Calculated properties

* orthorhombic Ba$_{10}$AsP$_5$ (No. 38): DFT-r2SCAN avg. distance from P to its 7 NNs 3.351 angstrom
* monoclinic Ca$_4$Zn$_2$Cd$_2$AsP$_3$ (No. 6): DFT-HSE06 avg. distance from P to its 7 NNs 2.807 angstrom, avg. distance from As to its 7 NNs 2.847 angstrom